First-principles data

Q: What does r2SCAN meta-GGA give for monoclinic potassium silver selenide KAg3Se2 in C2/m?
A: The magnetic moment is 0.00 μB/atom.

Q: What does Boltzmann equation in PET-MAD, on a structure that the potential relaxed and DFT didn't give for trigonal thallium copper tin selenide TlCuSnSe3 in P-31m (temperature: 300)?
A: The average phonon thermal conductivity at 300 K from Boltzmann transport with an ML potential is 0.62 W/m-K, the phonon thermal conductivity in the direction of highest conductivity at 300 K from Boltzmann transport calculations with an ML potential is 0.75 W/m-K, the Boltzmann-transport lattice thermal conductivity κl along the poorest-conducting direction at 300 K from a machine-learned force field is 0.37 W/m-K, the lattice thermal conductivity anisotropy ratio κ_max/κ_min at 300 K (BTE, machine-learned potential) is 2.05, the isotropic average of κl at 300 K in the absence of isotopic disorder (MLFF-based Boltzmann transport calculation) is 0.63 W/m-K and the average phonon linewidth as a percentage of frequency at 300 K from a BTE calculation with a machine learning potential (MLP) is 4.9 %.